DFT results

[DD-PBE0 on HSE06 geometries] diamond-cubic Ge, substitutional Co, at the measured lattice, charge -1, spin 1, about C3v symmetry, nucleus: Ge with 4 Ge at 2.44 to 2.46 Å, 3.99 Å from the atom with the most spin, mean of 3 alike (remark: a mean over unlike nuclei or directions; sensitive to the k-mesh; the isotropic part lacks core polarization): ⁷³Ge isotropic HF parameter a = -1.85 MHz, ⁷³Ge anisotropic hf coupling A_aniso (A∥ = A_iso + 2A_aniso) = 0.23 MHz